Compound, Space group, System, Functional, Remark, Result
scission of surface-bound CHC(C)CH into surface-bound CHCC and CH on Mo(111), -, -, r2SCAN+rVV10//rev-vdW-DF2, not checked against measurements, "reaction energy relative to isolated adsorbed species, without coadsorbate interactions -0.29 eV"
Ge–Si bond cleavage in GeH2(SiH3)-SiH3 (a cluster model of SiGe) by aqueous F⁻ in the presence of NH4⁺, -, "3 further explicit waters, etchant at 1 mol/L, its parts already together, direct path with no adduct", ωB97M-V/SMD//B3LYP-D4, this method missed its lab check; ωB97M-V's barriers for Ge and SiGe are far above those from measured etch rates, "gas-phase electronic contribution to the activation free energy at 25 °C 142.3 kJ mol⁻¹; solvation contribution to the Gibbs free energy of activation (implicit solvent, 25 °C) -17.2 kJ mol⁻¹; zero-point energy contribution to the Gibbs free energy of activation at 25 °C -7.8 kJ mol⁻¹; thermal enthalpy contribution to ΔG‡ at 25 °C 1.1 kJ mol⁻¹; -TΔS term in the Gibbs free energy barrier at 25 °C 50.4 kJ mol⁻¹"
wurtzite GaN with Zn on 16.7% of the cation sites and Ta on 8.33% of the cation sites, -, "stress-free, one quasi-random Ga36Zn8Ta4N48 cell, single domain", DFT-HSE06, the same calculation in r2SCAN+rVV10 missed its lab check, "d33 3.4 pm/V; d31 -1.5 pm/V; d15 -2.6 pm/V; film piezoelectric modulus d33,f under substrate clamping, along c 2.51 pm/V"
the reaction NiO(Cp)* → NiO* + (Cp)* on Ni(111), -, -, RPBE//rev-vdW-DF2, this method puts whole depositions too far uphill, "reaction energy relative to isolated adsorbed species, without coadsorbate interactions 0.27 eV"
IrH(PF3)3* dissociation to Ir(PF3)3* + H* on Si-terminated IrSi(011) (cell axes ordered b < a < c), -, -, rev-vdW-DF2, this method puts whole depositions too far uphill, "reaction energy relative to isolated adsorbed species, without coadsorbate interactions -0.40 eV"
non-crystalline Ga-Zn oxide of metal composition Ga:Zn = 5:1, -, "Ga atom (bonded to 5 O; 3.81 Å from the defect) at an O vacancy holding one H (charge -1; as H on metal; the missing O was bonded to 2 Ga and 1 Zn; nearest metals Ga at 1.2 Å, Ga at 1.8 Å, Zn at 2.5 Å, Ga at 3.3 Å and Ga at 3.3 Å)", DFT-r2SCAN, "such values missed their lab check; a learned potential made the glass; metals trap two of the electrons, and in HSE06 such forms are almost never as stable as charge +1", ⁷¹Ga quadrupolar coupling constant C_Q -17.5 MHz; EFG tensor asymmetry 0.44
Hf0.5Zr0.5O2 (polar orthorhombic Pca2₁) doped with Sr on 6.25% of the cation sublattice and charge-balanced by vacancies on 3.12% of O sites, -, "(001) film at -2% biaxial strain, one quasi-random Hf15Zr15Sr2O62 cell", r2SCAN+rVV10, -, crystal density 8.169 g/cc; ω_eff of the polar phonons 312 cm^-1
isolated slab with 8 metal-atom layers built from bulk ferroelectric Pca21 ZrO2 in the (011) orientation, -, "polar axis c, with 1 × (O²⁻ added on the positive face and O²⁻ taken off on the negative face) per 38 Å² cell", LDA on r2SCAN+rVV10 geometries, "not checked against measurements; includes the effect of the field from its faces' net charge; it may have no barrier to the lower form; rough, as the bare film leaves this phase; only metastable", "energy of the modified slab minus that of the bare slab, per pair of charges added to the faces 1.913 eV"
non-crystalline In-Ga oxide of metal composition In:Ga = 2:1, -, "O atom (bonded to 1 In and 2 Ga; 2.73 Å from the defect) at an O vacancy holding one H (charge +1; as H on metal; the missing O was bonded to 1 In and 2 Ga; nearest metals Ga at 2.1 Å, Ga at 2.5 Å, In at 3.1 Å, Ga at 3.2 Å and Ga at 3.6 Å)", HSE06 on r2SCAN geometries, such values missed their lab check; a learned potential made the glass, ¹⁷O quadrupolar coupling constant C_Q 4.75 MHz
4H-SiC, -, "H_i–V_Si, 4H polytype, charge -1, spin 1, on the hexagonal site of Si, about C3v symmetry, nucleus: Si with 4 C at 1.83 to 1.91 Å, 1.83 Å from the atom with the most spin, mean of 6 alike", DD-PBE0 on HSE06 geometries, the isotropic part lacks core polarization, A_iso(²⁹Si) 10.4 MHz; b(²⁹Si) (A∥ = a + 2b) -0.47 MHz
non-crystalline In-Ga oxide of metal composition In:Ga = 3:1, -, "O atom (bonded to 4 In; 3.35 Å from the defect) at an O vacancy (charge +2; the missing O was bonded to 4 In and 1 Ga; nearest metals Ga at 2.2 Å, In at 2.2 Å, In at 2.4 Å, In at 2.5 Å and In at 2.6 Å)", DFT-r2SCAN, such values missed their lab check; a learned potential made the glass; includes a lasting rearrangement of the glass, ¹⁷O quadrupolar coupling constant C_Q -1.79 MHz; EFG tensor asymmetry 0.31
amorphous phase of In-Ga-Zn-O with 4:1:1 cation stoichiometry, -, "O atom (bonded to 2 In and 1 Ga at 1.84 to 2.17 Å), defect-free, quenched sample 2", r2SCAN with semicore states, such values missed their lab check; a learned potential made the glass, ¹⁷O quadrupolar coupling constant C_Q -3.92 MHz
amorphous In-Ga oxide (In:Ga = 1:1), -, "H atom (of a hydroxyl; nearest O at 0.993 and 1.77 Å; its O has Ga at 1.93 Å (which has 5 O), In at 2.12 Å (5 O)) at interstitial H (charge +1; as a hydroxyl; nearest metals Ga at 2.4 Å, In at 2.6 Å, In at 2.6 Å, In at 2.9 Å and In at 3.2 Å)", LAK on r2SCAN geometries, "such values missed their lab check, which had only other elements; a learned potential made the glass", ²H quadrupole coupling constant C_Q 0.210 MHz; EFG tensor asymmetry 0.12
bare (110) face of tungsten, -, "reaction Ru(tmm)(CO)3 → Ru(tmm)(CO)2* + CO* (Ru(tmm)(CO)3 = tricarbonyl(trimethylenemethane)ruthenium), 1.13 nm² cell", r2SCAN+rVV10, -, Bader net atomic charge of the reacting Ru at the saddle point 0.36 e; Bader net atomic charge of the reacting C at the saddle point 0.03 e
tantalum at the coincidence interface joining Ru(0001) to β-Si3N4(0001), -, "one solute atom per 1.58 nm², matched at 25:3 surface cells, rotated by 30°, Si3N4 strained by 2.6% and 2.6%", DFT-PBEsol, "the same calculation in r2SCAN missed its lab check; an idealized interface, with no sites tried inside the Si3N4", "effect of solute on work of separation, per solute atom, Rice-Wang (positive = cohesion-enhancing, negative = embrittling), Ru-side fracture surface carrying the solute 0.63 eV"
a-SiO2 (4.1 OH/nm²), -, "reaction [C4H9O3P]H* + HfI4 → [C4H9O3P]HfI3* + HI at a full inhibitor layer of butylphosphonic acid (bound by BuPO3H2 + OH* → PC4H10O3* + H2O; 3.4 per nm²), less one molecule per cell,, 1.45 nm² cell", HSE06-D3(BJ)//r2SCAN+rVV10, not checked against measurements; a chelated product may be lower; one patch of a glass that a learned potential made; the slab has a lower form, "ΔE, separated reactants → separated products -1.26 eV"
fluorosilicate glass (SiOF) with 7% F (modelled as Si36F8O68), -, "reaction Si-O + H2 → Si-H + H-O of one molecule with one Si-O bond, lowest found in a search over such bonds", rev-vdW-DF2 on r2SCAN+rVV10 geometries, the same calculation in r2SCAN+rVV10 missed its lab check on reaction energies; the glass is a bond-switching model, "energy change on reaction, starting from the free gas and the gas-free glass (negative when favoured) 0.66 eV"
Ga5NiLu3, No. 189, r2SCAN structure, HSE06 + Boltzmann transport with a constant relaxation time, the same calculation in r2SCAN missed its lab check on Hall coefficients for a constant mean free path; the mean Hall coefficient's sign depends on the scattering that is assumed, low-field ordinary Hall constant at 295 K for a field applied along the a direction (positive if hole-like) 6.75 ×10⁻¹⁰ m³/C; ordinary Hall resistivity per unit field ρH/B at 295 K for weak B along c (negative for electron-like conduction) -1.57 ×10⁻¹⁰ m³/C; directionally averaged low-field Hall coefficient R0 at T = 295 K 3.97 ×10⁻¹⁰ m³/C
the aqueous cleavage of the Si-O bond of Si(OSiH3)(OH)2-OSiH3 (a cluster model of SiO2) by water (helped by NH4⁺), -, "3 further explicit waters, etchant at 1 mol/L, associative path", r2SCAN-D4/SMD//B3LYP-D4, this method missed its lab check, "relative Gibbs energy of the post-reaction complex (25 °C, separated reactants as zero) 28.7 kJ mol⁻¹"
antipolar Pbca phase of Hf0.5Zr0.5O2 with La substituted on 6.25% of the cation sites and 1.56% of the O sites vacant for charge compensation, -, "clamped to the polar phase's (111) plane at +1% biaxial strain, in its own lowest orientation, one quasi-random Hf15Zr15La2O63 cell", DFT (LDA), not checked against measurements, "pseudocubic lattice parameter, shortest axis 5.021 angstrom; intermediate pseudocubic lattice constant 5.072 angstrom; long-axis lattice parameter of the pseudocubic cell 5.239 angstrom"
gaseous AlBr2I, -, name: dibromoiodoaluminium, ωB97X-D3(BJ), -, ZPE 0.096 eV
clean TiN(100), -, "MoO2Cl2 adsorbed on a full inhibitor layer of diethyl sulfide (bound by Et2S → C2H5S* + C2H5*; 2.2 per nm²), less one molecule per cell,, 1.78 nm² cell", rev-vdW-DF2//r2SCAN+rVV10, not checked against measurements, molecular adsorption energy (negative if bound) -3.87 eV
low-density amorphous InGaZnO4 (mass density 4.75 g/cm³) containing an H_i defect, -, "168-atom sample no. 8, Fermi level at the conduction band minimum, against ½H2", DD-PBE0, a learned potential made the glass; not checked against measurements; includes a lasting rearrangement of the glass, "most-stable-site formation energy (charge -1, OH plus two adjacent trapped electrons) -1.11 eV"
amorphous phase of In-Ga-Zn-O with 2:2:1 cation stoichiometry, -, "Zn atom (bonded to 4 O at 1.92 to 2.17 Å), defect-free, quenched sample 4", r2SCAN with semicore states, such values missed their lab check; a learned potential made the glass, electric quadrupole interaction constant C_Q(⁶⁷Zn) 24.9 MHz
isolated neutral Cu–Pb diatomic system, -, "lowest electronic state found, relative to the separate atoms", scalar-relativistic LDA, "not checked against measurements; lacks spin-orbit coupling, which matters here", interaction energy at a separation of 1.6 Å 10.20 eV; interaction energy at a separation of 1.8 Å 2.031 eV; interaction energy at a separation of 2 Å -1.297 eV; interaction energy at a separation of 2.2 Å -2.529 eV
a free-standing (010) film of 6 cation layers cut from monoclinic (P21/c) Hf0.5Zr0.5O2, -, "Hf and Zr in alternate planes, with 1 × (O replaced by NH) on each face per 27 Å² cell", r2SCAN+rVV10, not checked against measurements, "cation interlayer relaxation Δd_1,2 vs. bulk (counted from the surface inward, top and bottom averaged) -8.5 %; cation interlayer relaxation Δd_2,3 vs. bulk (counted from the surface inward, top and bottom averaged) 1.8 %; cation interlayer relaxation Δd_3,4 vs. bulk (counted from the surface inward, top and bottom averaged) -0.7 %"
splitting of adsorbed SiBr2N(CH3)2 into adsorbed SiBrN(CH3)2 and one bromine adatom on the silicon-terminated (10-11) plane of hexagonal MoSi2, -, -, harmonic transition-state theory on optB88-vdW//rev-vdW-DF2, the same calculation in rev-vdW-DF2 missed its lab check on barriers, log10 kf(200 °C) in s⁻¹ 11.2; log10 kf(300 °C) in s⁻¹ 11.5; log10 kf(400 °C) in s⁻¹ 11.7
amorphous HfO2 with 6.7 OH per nm², -, "reaction O-H* + Hf(NMe2)4 → O-Hf(NMe2)3* + HNMe2 (Hf(NMe2)4 = tetrakis(dimethylamido)hafnium) at a full inhibitor layer of butylamine (bound by BuNH2 + OH* → C4H10N* + H2O; 4.2 per nm²), less one molecule per cell,, 1.19 nm² cell, gas at 10 Pa", transition-state theory on HSE06-D3(BJ)//r2SCAN+rVV10, "not checked against measurements; from a constrained structure, not a true saddle; one patch of a glass that a learned potential made; the top may be a constrained point on the way into the layer; with estimated vibrations", Arrhenius Ea of the reaction from the adsorbed state at 250 °C 0.66 eV; log10 of the rate constant from the adsorbed state in s⁻¹ at 250 °C 1.1; log10 of the reaction probability at 250 °C -10.3
single O adatom on a freestanding 1T-SnSe2 monolayer, -, -, rev-vdW-DF2, -, equilibrium charge state at midgap 0.00 e
amorphous In-Ga-Zn oxide (In:Ga:Zn = 1:1:4), -, "Zn atom (bonded to 4 O; 2.47 Å from the defect) at interstitial H (charge +1; as a hydroxyl; nearest metals Zn at 2.3 Å, Zn at 2.4 Å, Zn at 2.5 Å, Zn at 2.6 Å and In at 2.7 Å)", LAK on r2SCAN geometries, such values missed their lab check; a learned potential made the glass, electric quadrupole interaction constant C_Q(⁶⁷Zn) -18.0 MHz
gaseous Al(NH3), -, name: amminealuminium, ωB97M-V without VV10//ωB97X-D3(BJ), a structure keeps a stray imaginary mode, electric dipole moment 4.77 D
isolated neutral Sn–Hg diatomic system, -, "lowest electronic state found, relative to the separate atoms", scalar-relativistic Hartree-Fock, not checked against measurements, interaction energy at a separation of 1.5 Å 41.53 eV; interaction energy at a separation of 1.6 Å 27.46 eV; interaction energy at a separation of 1.8 Å 12.10 eV; interaction energy at a separation of 2 Å 5.320 eV; interaction energy at a separation of 2.2 Å 2.279 eV; interaction energy at a separation of 2.4 Å 0.910 eV